DFT results

When Mg1 Pt4 Sc2 Y1 [R3̄m] is calculated with DFT (r2SCAN), the field gradient Vzz (Mg) is -0.91 ×10²¹ V/m², the field gradient's asymmetry (Mg) is 0.00, the quadrupole coupling size (Mg) is 4.36 MHz and the highest NQR line (Mg) is 1.31 MHz.
When Cr1 Li2 O7 P2 [P2₁] is calculated with r2SCAN+U, the field gradient Vzz (Cr) is -2.94 ×10²¹ V/m², the field gradient's asymmetry (Cr) is 0.39, the quadrupole coupling size (Cr) is 10.7 MHz and the highest NQR line (Cr) is 5.46 MHz.
When B3 Ru2 Sc1 [Cmcm] is calculated with DFT (r2SCAN), the field gradient Vzz (Sc) is 1.73 ×10²¹ V/m², the field gradient's asymmetry (Sc) is 0.05, the quadrupole coupling size (Sc) is 9.22 MHz and the highest NQR line (Sc) is 1.98 MHz.
We ran r2SCAN+rVV10 on C₈H₄Cu₂IN₅ [C2/c] and found that its field gradient Vzz (I) is 26.3 ×10²¹ V/m², its field gradient's asymmetry (I) is 0.68, its quadrupole coupling size (I) is 438 MHz and its highest NQR line (I) is 122 MHz.
When Ba2 Np1 S2 Se2 [I4/mmm] is calculated with r2SCAN+rVV10, the field gradient Vzz (S) is -2.71 ×10²¹ V/m², the field gradient's asymmetry (S) is 0.63, the quadrupole coupling size (S) is 4.55 MHz and the highest NQR line (S) is 2.42 MHz.
When La4Pd2Ag5 [P2/m] is calculated with DFT (r2SCAN), the field gradient Vzz (Pd) is 12.7 ×10²¹ V/m², the field gradient's asymmetry (Pd) is 0.72, the quadrupole coupling size (Pd) is 203 MHz and the highest NQR line (Pd) is 56.4 MHz.
We ran DFT (r2SCAN) on RbTh2(PO4)3 [C2/c] and found that its field gradient Vzz (Rb) is 5.51 ×10²¹ V/m², its field gradient's asymmetry (Rb) is 0.17, its quadrupole coupling size (Rb) is 17.8 MHz, its highest NQR line (Rb) is 8.93 MHz, its field gradient Vzz (Th) is -24.7 ×10²¹ V/m² and its field gradient's asymmetry (Th) is 0.58.
We ran r2SCAN+rVV10 on Cl6 Mg1 Rb1 Sc1 [P3̄1c] and found that its field gradient Vzz (Cl) is -4.94 ×10²¹ V/m², its field gradient's asymmetry (Cl) is 0.58, its quadrupole coupling size (Cl) is 9.77 MHz and its highest NQR line (Cl) is 5.15 MHz.
When Ca1 Fe2 La1 O6 [P2₁/m] is calculated with r2SCAN+U, the field gradient Vzz (Ca) is -3.03 ×10²¹ V/m², the field gradient's asymmetry (Ca) is 0.32, the quadrupole coupling size (Ca) is 2.99 MHz, the highest NQR line (Ca) is 0.635 MHz, the field gradient Vzz (La) is 5.85 ×10²¹ V/m² and the field gradient's asymmetry (La) is 0.81.
When Ag1 In1 Sc2 Te4 [Cmcm] is calculated with r2SCAN+rVV10, the field gradient Vzz (Ag) is 2.78 ×10²¹ V/m², the field gradient's asymmetry (Ag) is 0.53, the field gradient Vzz (Sc) is 0.83 ×10²¹ V/m², the field gradient's asymmetry (Sc) is 0.11, the quadrupole coupling size (Sc) is 4.39 MHz and the highest NQR line (Sc) is 0.940 MHz.
We ran DFT (r2SCAN) on Ba4 Nb2 O9 [P3̄m1] and found that its field gradient Vzz (Nb) is 4.23 ×10²¹ V/m², its field gradient's asymmetry (Nb) is 0.00, its quadrupole coupling size (Nb) is 32.7 MHz and its highest NQR line (Nb) is 5.45 MHz.
We ran DFT (r2SCAN) on Al1 F6 Tl1 Zn1 [Imma] and found that its field gradient Vzz (Tl) is -3.79 ×10²¹ V/m², its field gradient's asymmetry (Tl) is 0.22, its field gradient Vzz (Zn) is -2.67 ×10²¹ V/m², its field gradient's asymmetry (Zn) is 0.80, its quadrupole coupling size (Zn) is 7.88 MHz and its highest NQR line (Zn) is 2.16 MHz.
We ran DFT (r2SCAN) on CaAu8Sn2 [Immm] and found that its field gradient Vzz (Ca) is 1.08 ×10²¹ V/m², its field gradient's asymmetry (Ca) is 0.29, its quadrupole coupling size (Ca) is 1.06 MHz, its highest NQR line (Ca) is 0.226 MHz, its field gradient Vzz (Sn) is 5.28 ×10²¹ V/m² and its field gradient's asymmetry (Sn) is 0.42.
We ran r2SCAN+rVV10 on C₁₂H₁₆AgClN₄O₆ [P4̄2₁c] and found that its field gradient Vzz (Ag) is -0.73 ×10²¹ V/m², its field gradient's asymmetry (Ag) is 0.00, its field gradient Vzz (N) is -5.72 ×10²¹ V/m², its field gradient's asymmetry (N) is 0.12, its quadrupole coupling size (N) is 2.83 MHz and its highest NQR line (N) is 2.20 MHz.
When Ge1 Pu1 Te4 Tl2 [P2/m] is calculated with r2SCAN+rVV10, the field gradient Vzz (Ge) is 2.10 ×10²¹ V/m², the field gradient's asymmetry (Ge) is 0.62, the quadrupole coupling size (Ge) is 9.93 MHz and the highest NQR line (Ge) is 1.60 MHz.
We ran DFT (r2SCAN) on Fe2 Pd1 Ta1 [P4/mmm] and found that its field gradient Vzz (Ta) is 0.22 ×10²¹ V/m², its field gradient's asymmetry (Ta) is 0.00, its quadrupole coupling size (Ta) is 17.0 MHz, its highest NQR line (Ta) is 3.65 MHz, its field gradient Vzz (Fe) is -2.20 ×10²¹ V/m² and its field gradient's asymmetry (Fe) is 0.56.
We ran DFT (r2SCAN) on Ru6 Ta1 V3 [P2₁/m] and found that its field gradient Vzz (Ta) is 7.51 ×10²¹ V/m², its field gradient's asymmetry (Ta) is 0.55, its quadrupole coupling size (Ta) is 576 MHz and its highest NQR line (Ta) is 119 MHz.
When Fe2 S1 Se3 [Pm] is calculated with DFT (r2SCAN), the field gradient Vzz (S) is 12.9 ×10²¹ V/m², the field gradient's asymmetry (S) is 0.27, the quadrupole coupling size (S) is 21.6 MHz and the highest NQR line (S) is 10.9 MHz.
When Cu1 F6 Mg1 Sr1 [C2/c] is calculated with r2SCAN+U, the field gradient Vzz (Sr) is -3.75 ×10²¹ V/m², the field gradient's asymmetry (Sr) is 0.71, the quadrupole coupling size (Sr) is 27.7 MHz, the highest NQR line (Sr) is 4.42 MHz, the field gradient Vzz (Cu) is 30.2 ×10²¹ V/m² and the field gradient's asymmetry (Cu) is 0.02.
When Cd2 Cs1 F6 Rb1 [P4/mmm] is calculated with DFT (r2SCAN), the field gradient Vzz (Cs) is -0.119 ×10²¹ V/m², the field gradient's asymmetry (Cs) is 0.00, the quadrupole coupling size (Cs) is 0.0099 MHz, the highest NQR line (Cs) is 0.0021 MHz, the field gradient Vzz (Rb) is 0.114 ×10²¹ V/m² and the field gradient's asymmetry (Rb) is 0.00.
When Ba6 Cd2 In1 [Fmmm] is calculated with DFT (r2SCAN), the field gradient Vzz (Cd) is -0.22 ×10²¹ V/m², the field gradient's asymmetry (Cd) is 0.36, the field gradient Vzz (In) is -0.97 ×10²¹ V/m², the field gradient's asymmetry (In) is 0.88, the quadrupole coupling size (In) is 18.0 MHz and the highest NQR line (In) is 2.81 MHz.
We ran r2SCAN+rVV10 on C₂₆H₄₆Si₂ [P1̄] and found that its field gradient Vzz (Si) is 2.47 ×10²¹ V/m² and its field gradient's asymmetry (Si) is 0.11.
When Ag1 Mg3 Sc2 [Pmm2] is calculated with DFT (r2SCAN), the field gradient Vzz (Ag) is 6.61 ×10²¹ V/m² and the field gradient's asymmetry (Ag) is 0.40.
We ran r2SCAN+rVV10 on Bi2 F2 O1 S1 [Pmc2₁] and found that its field gradient Vzz (O) is -5.84 ×10²¹ V/m², its field gradient's asymmetry (O) is 0.34, its quadrupole coupling size (O) is 3.62 MHz, its highest NQR line (O) is 1.06 MHz, its field gradient Vzz (S) is 2.59 ×10²¹ V/m² and its field gradient's asymmetry (S) is 0.65.